First-principles data

| Formula | Space group | Theory | Remark | Result |
|---|---|---|---|---|
| WB | P-6m2, #187 | PBEsol | without LO-TO splitting | highest-frequency Γ mode without LO–TO splitting 627 cm⁻¹ |
| CdHgSe2 | P-4m2, #115 | HSEsol | doubtful: it includes the strain energy of another functional's geometry | mixing enthalpy with respect to F-43m HgSe and F-43m CdSe 3.743 meV atom⁻¹ |